At the GGA-PBEsol level, an Ag-for-Mn substitution (Ag_Mn) in TiMnO3 [R3c] (1 in 8) shows a total magnetic moment per cell of 4 μB and a highest spin magnetic moment among all atomic sites of 3.778 μB.
According to GGA-PBEsol, a C-for-N substitution (C_N) (next to 3 Al and 3 Y) in AlSc2Y2N5 [R3m] (6.67% C) has an a-axis lattice constant of 3.250 Å, a lattice constant c of 39.17 Å, a ⟨d⟩ from the doped site to its 6 NNs of 2.312 Å and a ΔV/V (per-atom volumes) of 0.851 %.
According to PET-OMat-S (machine-learned potential), Fe2SbAsS2 [P21] has a compression modulus of 153 GPa.
According to LDA, the (001) facet of MnP-type NiSi (10.9 Å film) has a density of electronic states g(E) within roughly 0.2 eV on either side of the Fermi level of 0.363 states/eV per atom.
At the GLLB-SC level, a nanosheet of HfSSe [P3m1] (1 layer) shows a calculated E_gap of 1.6 eV.
According to RPBE, the (11-20) facet of TiAu2MgGe2 [R3m] (4.3 Å film) (remark: doubtful: it includes the strain energy of another functional's geometry) has a γ_surf of 0.8 J m⁻².
According to rVV10, a Bi-for-Mo substitution (Bi_Mo) in MoWSTe3 [P3m1] (1 in 4) has a total magnetic moment per cell of 1.048 μB and a highest spin magnetic moment among all atomic sites of 0.104 μB.
According to GGA-PBEsol, a neutral Ge vacancy (V_Ge) in rutile GeO2 [P42/mnm] (24-atom cell) (remark: doubtful: the moment doesn't fit the electron count, so bands are partly filled on this k-mesh) has a total magnetic moment per cell of 3.657 μB and a highest spin magnetic moment among all atomic sites of 0.495 μB.
According to HSE, Cs2AgAlCl6 [Fm-3m] has a calculated largest energy gap near the Fermi level of 3.675 eV and a calculated E_gap (HOMO-LUMO) of 3.675 eV.
According to LDA, a (111) thin film of Sn3Ce (about 8 Å thick, with Y for the outermost Ce) has a calculated E_gap of 0.0 eV.
At the rigid-ion Morse (force field) level, the (001) surface of karrooite (MgTi2O5) [Cmcm] (10.1 Å film) shows a γ_surf of 1.4 J m⁻².
According to GGA-PBE, Al6MoNb [P4/mmm] has an a-axis lattice constant of 3.833 Å and a lattice constant c of 8.498 Å.
According to GGA-PBE, BiSbSe2I2 [Pmc21] (remark: doubtful: it includes the strain energy of another functional's geometry) has an E_form of -0.4 eV/atom.
According to GGA-PBEsol, the (010) facet of AlInB2Sb4 [Cm] (10.1 Å film) has a conduction band minimum below the vacuum level of 4.5 eV.
At the HSE06@PBE level, a nanosheet of ZnPS3 [C2/m] (1 layer) shows a calculated lowest direct bandgap of 3.630 eV.
According to r²SCAN, ZnGe2O5 [Cmcm] has an elastic Debye temperature θD of 541.2 K.